r²SCAN predicts that the 24 In atoms in amorphous InGaZnO4 with a low mass density of 5.53 g cm⁻³ (quenched, defect-free, sample ID 3) (remark: not checked against measurements; a learned potential made the glass) has an In 1s XPS binding energy shift from the all-In average (initial-state approximation, mean of the 9 sites coordinated to 5 O) of 0.02 eV and an In 1s XPS binding energy shift from the all-In average (initial-state approximation, mean of the 13 sites coordinated to 6 O) of -0.07 eV.